Simulation summary

| crystal | case | theory | remark | segregation energy from its most stable site in bulk Ir (negative if bound) (most stable site) [eV] |
|---|---|---|---|---|
| W segregated to the Σ11 (113)[1-10] symmetric tilt GB in face-centred cubic Ir | 1.17 solute atoms per nm² | RPBE | the same calculation in r2SCAN missed its lab check | -0.05 |